Within DFT-PBEsol, YScGeSiO7 (P1) is found to have a G_Hill of 52.85 GPa, a Young's modulus (Voigt–Reuss–Hill average) of 140.3 GPa, a maximum zone-centre phonon frequency ω_max of the modelled cell of 973.5 cm^-1, a mixing energy relative to Sc₂GeSiO₇ and Y₂GeSiO₇ in the Cm structure of -3.209 meV/atom, a Poisson's ratio (Voigt–Reuss–Hill average) of 0.328 and a polycrystalline longitudinal sound velocity of 7.039 km s⁻¹. A neutral missing Al atom in Re₂AlB₂ (Cmmm, No. 65) (25-atom simulation cell) was studied in DFT-PBEsol, where its average DOS within approximately ±0.4 eV of the Fermi level equals 0.307 states/eV per atom. a (112̄0)-oriented WTiN₂ surface (P3̄m1, No. 164) (8.6 Å slab) was studied in WC (remark: doubtful: it includes the strain energy of another functional's geometry), where its E_surf equals 2.75 J/m². A N dopant on a S site (4-fold site) in hexagonal copper(II) sulfide (doped with 16.7% nitrogen) was studied in LAK, where its average DOS within approximately ±0.4 eV of the Fermi level equals 0.359 states/eV per atom.